First-principles data

monoclinic Tm2CuO4 in P21/c
functional: Boltzmann equation in r2SCAN+U
coherence fraction κC/κL at 300 K (r2SCAN+U, BTE): 4.29 %
mean relative phonon linewidth at 300 K (BTE, r2SCAN+U): 1.74 %

orthorhombic TiNbB in Cmcm, spin-orbit: if heavy
functional: isotropic Eliashberg theory in r2SCAN
Tc (isotropic Migdal–Eliashberg): 9.1 K

triclinic Hg3GeO4 in P1, gap: HSE06, wavelength: 589, thickness: 500
functional: r²SCAN
calculated EP at the smallest direct gap: 0.51 eV

tetragonal Cu2BeGeSe4 in I-4
functional: r²SCAN
E_form: -0.46 eV/atom

hexagonal Ba3(BO3)P in P63/mmc
functional: BSE on r2SCAN
P K-edge linear dichroism: 0.08 Mb
Bethe-Salpeter exciton binding energy Eb of the first P 1s absorption peak: -0.9 eV

orthorhombic MgIn2GeN4 in Pmn21
functional: the Wannier-Mott model (on r2SCAN's masses and permittivity)
remark: by the Wannier-Mott model
first singlet exciton binding energy using G0W0 levels: 0.046 eV

tetragonal CaLa4N4 in I4/m
functional: r²SCAN
shear modulus μ: 49 GPa
elastic modulus: 123 GPa

CoPSe in Pbca
functional: r2SCAN+rVV10
E_form: -0.51 eV/atom

Sc2Cu5Al5 in P-6m2
functional: r²SCAN
ρ: 5.03 g/cm³
formation energy with respect to competing phases: 81 meV atom⁻¹
cohesion energy: 4.13 eV/atom
density of states at the Fermi level: 0.52 per eV per atom

perrierite-type Sr4Ti5Si4O22 in C2/m
functional: r²SCAN
lattice thermal conductivity along the a axis at 300 K from the Boltzmann transport equation with r2SCAN: 3.11 W m⁻¹ K⁻¹
b-axis lattice thermal conductivity at 300 K from the Boltzmann transport equation with r2SCAN: 5.53 W m⁻¹ K⁻¹
c-axis κ_lat at 300 K from first-principles Boltzmann transport (r²SCAN): 3.30 W m⁻¹ K⁻¹
κ-weighted median phonon MFP (r2SCAN, BTE, 300 K): 24.4 nm
average lattice thermal conductivity κL at 300 K without isotope scattering (Boltzmann transport equation, r2SCAN): 4.04 W m⁻¹ K⁻¹
four-phonon scattering rate of heat-carrying phonons normalized to their total rate at 300 K (Boltzmann equation, r2SCAN functional): 10.6 %

tetragonal Ba2NbO4 in I4/mmm
functional: r2SCAN, with independent particles
optical constant k of the film at 193 nm: 0.77
real part of the film's complex refractive index at 193 nm: 2.02

jeppeite (K2Ti6O13) in C2/m, gap: HSE06, wavelength: 589, thickness: 500
functional: r2SCAN with independent particles and HSE06's gap, where absorption reaches 1 per μm
remark: by direct transitions alone, 0.07 eV above the indirect gap
photon energy at which the absorption coefficient reaches 1 μm⁻¹: 4.61 eV

tetrarooseveltite (BiAsO4)
functional: HSE
calculated band-gap energy: 4.41 eV

CdZnTe2 in I-42d
functional: r²SCAN
r2SCAN-BTE phonon thermal conductivity at 300 K, maximised over all directions: 5.62 W m⁻¹ K⁻¹

Ti10Ga3Sb3 in Fmm2
functional: GGA-PBEsol
shear modulus μ: 72 GPa
elastic modulus: 183 GPa

hexagonal K3Se2S in P-62m
functional: phonons at Γ and the response to a field (r2SCAN)
static dielectric constant εs (AMSET input): 5.5
effective polar optical phonon energy: 21 meV

monoclinic CaLaCrTiO6 in Cm
functional: HSE
calculated minimum direct band gap: 3.77 eV
calculated band gap in the presence of spin-orbit coupling: 3.59 eV

orthorhombic Y3GaO6 in Cmc21
functional: r2SCAN+rVV10
volume: 13.1 Å3/atom

calcite-type LuBO3
functional: HSE
electronic contribution to the dielectric constant: 3.10
lowest optical phonon frequency at Γ: 109 cm-1
top of the phonon spectrum at Γ with the LO–TO correction applied: 1399 cm-1

sinoite (Si2ON2)
functional: GGA-PBEsol
shear modulus μ: 93 GPa
elastic modulus: 223 GPa
lab value: shear modulus 92 GPa (ceramic, hot-pressed), Young's modulus 230 GPa (ceramic, extrapolated to zero porosity, MgO additive, ultrasonic phase comparison)

hexagonal Ti2CAs in P63/mmc, (0001) surface plane
functional: r²SCAN
surface energy: 1.63 J m⁻²

rhombohedral Ba3Ru2O9 in R-3c
functional: r²SCAN
ρ: 6.26 g/cm³
formation energy with respect to competing phases: -19 meV atom⁻¹
cohesion energy: 5.18 eV/atom
density of states at the Fermi level: 0.48 per eV per atom

FeSi-type RhSi, (201) surface plane
functional: r²SCAN
electron work function: 4.89 eV

orthorhombic Cu3VTe2Se2 in Cmm2, temperature: 300, mass of: V, mass: 180.9
functional: Boltzmann equation in r2SCAN+rVV10, with V's mass set to 180.9
average lattice thermal conductivity at 300 K (BTE, r2SCAN) with the atomic mass of one element changed: 5.85 W m⁻¹ K⁻¹
largest principal value of the r2SCAN BTE lattice thermal conductivity tensor at 300 K with the mass of one element artificially altered: 6.24 W m⁻¹ K⁻¹
lowest directional κL at 300 K (r2SCAN, phonon BTE, mass of one element altered): 5.50 W m⁻¹ K⁻¹
lattice thermal conductivity anisotropy κ_max/κ_min at 300 K with one element's mass changed (BTE, r2SCAN): 1.13
mean phonon thermal conductivity of the isotopically pure crystal at 300 K from the Boltzmann transport equation in r2SCAN, with the mass of one element altered: 5.92 W m⁻¹ K⁻¹
mean fractional linewidth ⟨Γ/ω⟩ at T = 300 K from the phonon BTE (r2SCAN, one element assigned a different mass): 1.14 %

RbBiS2 in R-3m
functional: r2SCAN+rVV10
lattice thermal conductivity along the a axis at 300 K from the Boltzmann transport equation with r2SCAN: 1.81 W m⁻¹ K⁻¹
b-axis lattice thermal conductivity at 300 K from the Boltzmann transport equation with r2SCAN: 1.81 W m⁻¹ K⁻¹
c-axis κ_lat at 300 K from first-principles Boltzmann transport (r²SCAN): 1.38 W m⁻¹ K⁻¹
κ-weighted median phonon MFP (r2SCAN, BTE, 300 K): 9.8 nm
average lattice thermal conductivity κL at 300 K without isotope scattering (Boltzmann transport equation, r2SCAN): 1.67 W m⁻¹ K⁻¹
four-phonon scattering rate of heat-carrying phonons normalized to their total rate at 300 K (Boltzmann equation, r2SCAN functional): 16.1 %

Yb2FeS4 in Fd-3m
functional: r²SCAN
total magnetic moment per atom: 0.86 μB per atom

tetragonal TaNb2B2 in P4/mbm
functional: r²SCAN
calculated band-gap energy: 0.00 eV

monoclinic Pb4Zr3TiO12 in Pm
functional: r²SCAN
volume: 14.2 Å3/atom

rhombohedral Ni4Ga3Ge in R3
functional: r²SCAN
total magnetic moment per atom: 0.00 μB per atom

monoclinic HfSnO4 in P2/c
functional: G₀W₀@r2SCAN (with r2SCAN's spin-orbit coupling added)
calculated G0W0+SOC direct band gap: 5.79 eV
smallest vertical gap minus band gap by single-shot GW including spin-orbit effects: 0.07 eV

rhombohedral MgCdTe2 in R3m
functional: DD-r2SCANH with spin-orbit coupling
energy by which the lowest direct gap exceeds the band gap with the DD-r2SCANH functional: 0.00 eV

pseudobrookite-type Sc2TiO5, temperature: 300
functional: r²SCAN
c-axis κ_lat at 300 K from first-principles Boltzmann transport (r²SCAN): 9.75 W m⁻¹ K⁻¹